Calculated properties

GaBNP (P-6m2) by PBE+D3(BJ) → length of lattice vector a 3.202 Å, cell parameter along the c axis 6.682 Å, mass per unit volume 3.514 g/cm3, mean NN distance 1.848 Å
Mn6OF11 (Amm2) by PBE+U → length of lattice vector a 3.282 Å, b 7.067 Å, cell parameter along the c axis 20.77 Å
InAl5P6 (Cm) by GGA-PBE → length of lattice vector a 20.46 Å, b 3.935 Å, cell parameter along the c axis 6.463 Å, mass per unit volume 2.780 g/cm3, mean NN distance 2.392 Å, conventional unit-cell parameter β 90.04 degrees
BaSrTiSnO6 (Pmmm) by LDA → length of lattice vector a 3.994 Å, b 5.620 Å, cell parameter along the c axis 5.644 Å, mass per unit volume 6.390 g/cm3, mean NN distance 2.129 Å, shortest Sr–neighbor distance in the first coordination shell 2.796 Å
MnTe2 (Pa-3) by GGA-PBE → length of lattice vector a 6.653 Å, mass per unit volume 6.996 g/cm3, mean NN distance 2.739 Å, shortest Te–neighbor distance in the first coordination shell 2.739 Å, d_max from Te to its first coordination shell 2.739 Å [observed: a = 6.94 Å (cP12), density 6.15 g/cm³ (from lattice constant)]
PtNi3Ge4 (Cmmm), under 2 GPa by GGA-PBEsol → length of lattice vector a 5.857 Å, b 11.77 Å, cell parameter along the c axis 3.062 Å, mass per unit volume 10.41 g/cm3, mean NN distance 2.561 Å, shortest Pt–neighbor distance in the first coordination shell 2.667 Å
MnFePd3Ni3 (P4mm), (001) in-plane biaxial strain of -1% by GGA-PBEsol → length of lattice vector a 3.688 Å, cell parameter along the c axis 7.308 Å, mass per unit volume 10.13 g/cm3, mean NN distance 2.515 Å, shortest Ni–neighbor distance in the first coordination shell 2.428 Å, d_max from Ni to its first coordination shell 2.608 Å
Cu2PF (R-3m) by GGA-PBEsol → length of lattice vector a 3.020 Å, cell parameter along the c axis 18.50 Å, mass per unit volume 6.038 g/cm3, mean NN distance 2.322 Å, shortest P–neighbor distance in the first coordination shell 2.316 Å, d_max from P to its first coordination shell 2.316 Å